compound & system & functional & remark & initial-state ΔBE(Zn 1s) vs. the Zn mean in the defect-free film [eV] & initial-state ΔBE(Zn 1s) vs. the same atom without the defect [eV] \\
\hline
amorphous Ga-Zn mixed oxide with a molar Ga-to-Zn ratio of 1:5 & Zn atom (neighbours O at 1.96, 2.02 and 2.15 Å; H at 1.62 Å; nearest metal Zn at 2.81 Å; 1.62 Å from the defect) at interstitial H (charge -1; as H on metal; nearest metals Zn at 1.6 Å, Zn at 1.7 Å, Zn at 2.2 Å, Zn at 2.8 Å and Zn at 3.2 Å) & r²SCAN & not checked against measurements; a learned potential made the glass; usually not the lowest form at this charge; includes a lasting rearrangement of the glass; without the cell's charged background, about 0.2 eV higher per unit of positive charge; with the core hole its sign may differ & 0.66 & 0.50 \\
amorphous Ga-Zn mixed oxide with a molar Ga-to-Zn ratio of 1:2 & Zn atom (with a share of the trapped electrons; neighbours O at 1.94, 1.98 and 2.00 Å; nearest metal Zn at 2.50 Å; 1.76 Å from the defect) at an O vacancy holding one H (charge -1; as H on metal; the missing O was bonded to 4 Zn; nearest metals Zn at 1.6 Å, Zn at 1.8 Å, Zn at 1.9 Å, Zn at 2.1 Å and Zn at 2.9 Å) & r²SCAN & not checked against measurements; a learned potential made the glass; it may ionize in a larger cell; metals trap two of the electrons, and in HSE06 such forms are almost never as stable as charge +1; without the cell's charged background, about 0.2 eV higher per unit of positive charge; with the core hole its sign may differ & 0.32 & 0.78 \\
amorphous oxide with a metal composition of In:Ga:Zn = 2:1:2 & Zn atom (bonded to 5 O; 2.63 Å from the defect) at interstitial H (charge -1; as a hydroxyl; nearest metals Zn at 2.5 Å, In at 2.6 Å, Ga at 2.6 Å, Zn at 2.6 Å and Zn at 2.7 Å) & r²SCAN & not checked against measurements; a learned potential made the glass; it may ionize in a larger cell; metals trap two of the electrons, and in HSE06 such forms are almost never as stable as charge +1; without the cell's charged background, about 0.2 eV higher per unit of positive charge; with the core hole its sign may differ & 0.02 & 0.16 \\
amorphous In-Zn oxide (In:Zn = 1:3) & Zn atom (bonded to 4 O; 3.95 Å from the defect) at an O vacancy holding one H (charge +1; as H on metal; the missing O was bonded to 4 Zn; nearest metals Zn at 1.7 Å, Zn at 2.0 Å, Zn at 2.4 Å, Zn at 2.6 Å and Zn at 3.4 Å) & r²SCAN & not checked against measurements; a learned potential made the glass; includes a lasting rearrangement of the glass; without the cell's charged background, about 0.2 eV higher per unit of positive charge; with the core hole its sign may differ & -0.08 & -0.17 \\
amorphous form of InGaZnO₄ & Zn atom (bonded to 4 O; 3.68 Å from the defect) at interstitial H (charge +1; as a hydroxyl; nearest metals Ga at 2.4 Å, In at 2.5 Å, In at 2.7 Å, In at 2.9 Å and In at 3.0 Å) & r²SCAN & not checked against measurements; a learned potential made the glass; without the cell's charged background, about 0.2 eV higher per unit of positive charge; with the core hole its sign may differ & 0.26 & -0.01 \\
amorphous In-Zn mixed oxide with a molar In-to-Zn ratio of 1:5 & Zn atom (bonded to 4 O; 2.90 Å from the defect) at interstitial H (charge -1; as H on metal; nearest metals Zn at 1.6 Å, Zn at 1.9 Å, Zn at 2.4 Å, Zn at 2.4 Å and Zn at 2.9 Å) & r²SCAN & not checked against measurements; a learned potential made the glass; usually not the lowest form at this charge; without the cell's charged background, about 0.2 eV higher per unit of positive charge; with the core hole its sign may differ & 0.35 & -0.06 \\
amorphous oxide with a metal composition of In:Ga:Zn = 1:4:1 & Zn atom (neighbours O at 1.94, 1.95, 2.26 and 2.36 Å; H at 1.58 Å; nearest metal Ga at 2.92 Å; 1.58 Å from the defect) at interstitial H (charge -1; as H on metal; nearest metals Zn at 1.6 Å, Ga at 1.8 Å, Ga at 2.7 Å, Ga at 3.4 Å and Ga at 3.4 Å) & r²SCAN & not checked against measurements; a learned potential made the glass; usually not the lowest form at this charge; without the cell's charged background, about 0.2 eV higher per unit of positive charge; with the core hole its sign may differ & 0.29 & -0.34 \\
amorphous oxide with a metal composition of In:Ga:Zn = 5:1:6 & Zn atom (bonded to 3 O and 1 H; to 4 O without the defect; 1.65 Å from the defect) at an O vacancy holding one H (charge -1; as H on metal; the missing O was bonded to 2 In and 2 Zn; nearest metals Zn at 2.0 Å, Zn at 2.1 Å, In at 2.1 Å, In at 2.3 Å and In at 3.7 Å) & r²SCAN & not checked against measurements; a learned potential made the glass; metals trap two of the electrons, and in HSE06 such forms are almost never as stable as charge +1; includes a lasting rearrangement of the glass; without the cell's charged background, about 0.2 eV higher per unit of positive charge; with the core hole its sign may differ & 0.88 & 0.65 \\